First-principles data

Calculations on SnAlSc [Cmcm] with r2SCAN yield a field gradient Vzz (Sc) of -1.08 ×10²¹ V/m², a field gradient's asymmetry (Sc) of 0.94, a quadrupole coupling size (Sc) of 5.74 MHz, a highest NQR line (Sc) of 1.11 MHz, a field gradient Vzz (Al) of 1.82 ×10²¹ V/m² and a field gradient's asymmetry (Al) of 0.88. With r2SCAN, we obtain for vanadium(IV) sulfide [I-4m2] a volume of 18.3 Å³/atom.